First-principles data

Within r²SCAN, Nb_Al in cubic InAl3As4 (indium aluminum arsenide) (No. 215) (ordered alloy) is found to have a r_min(Nb–As), charge state q = +2 of 2.50 Å, an off-center distance of the Nb dopant, charge state +2 of 0.02 Å, a r_min(Nb–As), charge state q = +1 of 2.54 Å, an off-center distance of the Nb dopant, charge state +1 of 0.01 Å, a r_min(Nb–As), charge state q = 0 of 2.57 Å and an off-center distance of the Nb dopant, charge state 0 of 0.01 Å.

Within HSE06 band edges on the r2SCAN+rVV10 line-up, a shorted capacitor of polar (Pca21) ZrO2 (001) between B-ended ZrB2(0001) electrodes (8 cation planes thick, AlB2-type ZrB2 strained to fit the film, abrupt single-domain model, polarization counted from cubic fluorite) (remark: this method missed its lab check) is found to have an n-type SBH (polarization into the interface) of 2.49 eV.